1. trigonal Co1 Hf6 P2 (P31m, trigonal), Nb_Hf (14-fold site), on 1 of 18 sublattice sites: r²SCAN+SOC (remark: doubtful: it includes the strain energy of another functional's geometry) substitution energy 0.08 eV